Calculated properties

When the point defect In(Sn) in SnSSe in P6_3mc, hexagonal (1/8 substitution) is calculated with MACE-MPA-0+D3(BJ) (machine-learned potential), the substitutional energy is 0.23 eV.
When CdZn4S2Se3 in Imm2 is calculated with DFT (r2SCAN), the calculated electronic band gap is 1.73 eV.
We ran DFT (r2SCAN) on Ba3SrPt3 in R-3, rhombohedral and found that its electronic density of states near the Fermi level (within about 0.4 eV) is 0.493 states/eV per atom.
When ZrSe2I2 in C2/m, monoclinic is calculated with SCAN+rVV10 (remark: doubtful), the electron band mass is 1.13 m_0.
We ran hybrid DFT (HSE06) on the Zr4NbZn5(110) surface in P4/mmm, tetragonal (slab thickness = 4.8 Å) and found that its work function is 4.32 eV.
We ran DFT (PBEsol) on O substituting for N in Ti3CAsN in P-3m1 (1 in 8) and found that its substitutional energy is -1.11 eV.
When InGaAl2B2Sb6 in P1, triclinic is calculated with BEEF-vdW (remark: doubtful: it includes the strain energy of another functional's geometry), the enthalpy of formation is 0.19 eV per atom.
When the neutral point defect H(i) in β2-Na2ThF6 (periodic cell with 27 atoms) is calculated with DFT (PBEsol), the total magnetic moment per cell is 0.926 μ_B and the largest local magnetic moment (spin contribution) is 0.248 μ_B.
We ran DFT (PBEsol) on La3Fe2N3P2 in I4/mmm and found that its C33 is 343.2 GPa, its C44 is 83.13 GPa, its Poisson's ratio νH in the Hill approximation is 0.263, its vL (polycrystal) is 6.491 km s⁻¹, its polycrystalline shear wave velocity is 3.681 km s⁻¹ and its θD from elastic constants is 494.7 K.
We ran r²SCAN+D3(BJ) on the point defect Cl(Te) (site 2 of 2) in Ga8Te2Se5S in P1, triclinic (1/4 substitution) (remark: doubtful) and found that its calculated largest energy gap near the Fermi level is 0.796 eV.
When the neutral point defect Va(Cu) in Sc4Cu2ZnAl in R-3m, rhombohedral (periodic cell with 32 atoms) is calculated with DFT (r2SCAN), the average outward breathing displacement of the defect's nearest neighbours is -0.013 Å and the largest displacement of a host atom is 0.189 Å.
When the neutral point defect Sb(Pt) in Ca2Pt3Sb in R-3m, rhombohedral (24-atom cell, chemical potentials of the pure elements) is calculated with DFT (r2SCAN) (remark: doubtful), the formation energy E_f is 1.31 eV.
We ran DFT (PBEsol) on the point defect Au(Pb) in PbZrO3 in Imma, orthorhombic (1/8 substitution) and found that its substitutional energy is 4.40 eV.
When BaB6 in Pm-3m, cubic is calculated with DFT (LDA) (remark: doubtful: the k-points may have missed a band edge, or a crossing of bands), the calculated E_LUMO − E_HOMO is 0.084 eV.
When the (010) surface of InAl2AsSb2 in Imm2 (12.9 Å film) is calculated with PBEsol+SOC, the electron affinity is 4.23 eV.
We ran DFT (r2SCAN) on a 2D sheet of InCrS3 in Cmc2_1, orthorhombic (2 layers thick) and found that its ionization potential is 6.37 eV.
We ran DFT (PBEsol) on Ba5Se2S2Te in Cm, monoclinic and found that its enthalpy of formation is -2.02 eV per atom.
When a 2D sheet of CrPO5 in P4/n, tetragonal (1-layer slab) is calculated with HISS, the calculated electronic band gap is 4.66 eV.
We ran SevenNet-l3i5 (machine-learned potential) on Y3Pd2 in P4/mbm, tetragonal and found that its G_Hill is 8.08 GPa, its Hill Young's modulus EH is 23.36 GPa, its C11 is 79.30 GPa, its C12 is 71.35 GPa, its C13 is 68.18 GPa and its C33 is 71.12 GPa.
We ran hybrid DFT (HSE06) on the point defect Ta(Ca) in Ca3AlO in Pm-3m, cubic (1/24 substitution) (remark: doubtful) and found that its electronic density of states near the Fermi level (within about 0.4 eV) is 0.329 states/eV per atom.
When the (001) surface of Sc8Ta in I4/mmm (4.5 Å film) is calculated with SOGGA, the electronic density of states near the Fermi level (within about 0.2 eV) is 2.133 states/eV per atom.
We ran DFT (r2SCAN) on the point defect Sb(Te) in Y2Se2Te in Immm, orthorhombic (1/7 substitution) and found that its a-axis lattice constant is 4.252 Å, its lattice constant b is 5.646 Å, its lattice constant c is 13.43 Å, its mean dopant-site bond length (CN = 4) is 3.107 Å and its lattice volume change on a per-atom basis is 0.028 %.
We ran hybrid DFT (HSE06) on Ti4NiAl7 in Immm, orthorhombic and found that its electronic density of states near the Fermi level (within about 0.4 eV) is 0.362 states/eV per atom.
When the RhAs2(001) surface in P2_1/c, monoclinic (slab thickness = 5.6 Å) is calculated with hybrid DFT (HSE06) (remark: doubtful), the work function is 4.80 eV.
When the neutral point defect Va(N) (site 1 of 3) in Hf5TiC3N3 in P3m1, trigonal (periodic cell with 36 atoms) is calculated with PBEsol+DMFT, the largest long-lived d-shell local moment in the paramagnetic state is 0.062 μ_B and the largest unscreened (instantaneous) d-shell local moment is 1.496 μ_B.
When S substituting for N (site 2 of 2) in Ti4N3 in R-3m (1 in 12) is calculated with DFT (r2SCAN) (remark: doubtful: the average over energy may be far from the value at the Fermi level itself, and can even change the other way), the electronic density of states near the Fermi level (within about 0.4 eV) is 0.460 states/eV per atom.
We ran rSCAN on the neutral point defect Va(Sn) in La3Rh2PtSn3 in P31m, trigonal (periodic cell with 27 atoms) and found that its electronic density of states near the Fermi level (within about 0.4 eV) is 0.540 states/eV per atom.
When Sn6GeSi5 in Pm is calculated with DFT (r2SCAN), the electronic density of states near the Fermi level (within about 0.4 eV) is 0.054 states/eV per atom.
When the point defect Zr(Hf) in CaHf2Ir2 in I4/mmm, tetragonal (1/10 substitution) is calculated with BEEF-vdW, the electronic density of states near the Fermi level (within about 0.4 eV) is 0.610 states/eV per atom.
When the (010) surface of ZnAl3 in C2/m (5.6 Å film) is calculated with vdW-DF3-opt1, the electronic density of states near the Fermi level (within about 0.2 eV) is 0.464 states/eV per atom.
We ran DFT (r2SCAN) on P substituting for Se (site 3 of 3) in Cd4Se3Te in Pm (1 in 12) and found that its substitutional energy is 2.23 eV.
We ran OFR2 on Sc6O5 in C2/m, monoclinic and found that its electronic density of states near the Fermi level (within about 0.4 eV) is 0.480 states/eV per atom.